Calculations on the (001) surface plane of MnScGe (space group P4/nmm) (13.4 Å thick film) with BEEF-vdW yield a net magnetic moment of 0.7 μB per atom. Calculations on the (100) surface plane of AgV2O6 (space group P-1) (10.4 Å thick film) with HSE (remark: doubtful) yield a net magnetic moment of 0.1 μB per atom. With HSE03, we obtain for the (110) surface plane of AlCuCoIr (space group F-43m) (8.2 Å thick film) a net magnetic moment of 0.5 μB per atom. Calculations on a (001) surface slab of PtCo2 (approximately 11 Å thick) with GGA-PBEsol yield a net magnetic moment of 1.4 μB per atom. Calculations on the (110) surface plane of RuCs2Cl6 (space group Fm-3m) (3.6 Å thick film) with PBEsol+SOC yield a net magnetic moment of 0.2 μB per atom. Calculations on the (110) surface of YCrO4 (space group I41/amd) (7.5 Å film) with BLYP yield a net magnetic moment of 0.2 μB per atom. With HISS, we obtain for a (110) surface slab of AgRhTi4 (approx. thickness 8 Å, Cu instead of the outermost Rh) a net magnetic moment of 0.4 μB per atom. With HSE, we obtain for the (100) surface of CaMnNiP2 (space group I-4m2) (5.7 Å film) a net magnetic moment of 0.7 μB per atom.